amorphous InGaZnO4 (cooled at 3 K/ps), O atom (bonded to 2 In, 1 Ga and 1 Zn at 1.91 to 2.29 Å), defect-free, quenched sample 5; r2SCAN with semicore states (remark: such values missed their lab check; a learned potential made the glass); ¹⁷O quadrupolar coupling constant C_Q: -3.58 MHz